Computed values

Q: What does HISS give for an O vacancy in amorphous In-Nb oxide (In:Nb = 5:1) (remark: a learned potential made the glass; leaves out levels buried in the valence band; some of its traps are shallow in r2SCAN, and may ionise in a larger cell)?
A: The scatter (standard deviation) over sites of the occupied Kohn-Sham defect level, q = 0 is 0.42 eV.